DFT results

Task: estimate the DFT-HSE06 result for the (11-20) face of rhombohedral InAl3P2As2 (space group R3m, #160) (10.0 Å thick layer).
Answer: avg. NN distance r_NN 2.390 Å, vertical distance between the film's topmost and bottommost nuclei 8.772 Å and min. internuclear distance 2.307 Å

Task: estimate the DFT-r2SCAN result for the (1 0 0) face of tetragonal Pd4Au5 (space group I4/mmm, #139) (12.8 Å thick layer).
Answer: avg. NN distance r_NN 2.785 Å, vertical distance between the film's topmost and bottommost nuclei 11.35 Å and min. internuclear distance 2.753 Å

Q: What does DFT-r2SCAN give for the (11-20) surface of Sc2SnN (space group P63/mmc) (6.5 Å film)?
A: The avg. NN distance r_NN is 2.312 Å, the vertical distance between the film's topmost and bottommost nuclei is 4.877 Å and the min. internuclear distance is 2.051 Å.

Task: estimate the DFT-HSE06 result for the (1 1 0) face of monoclinic Ta2SnO6 (space group C2/m, #12) (7.1 Å thick layer).
Answer: avg. NN distance r_NN 1.890 Å, vertical distance between the film's topmost and bottommost nuclei 5.638 Å and min. internuclear distance 1.818 Å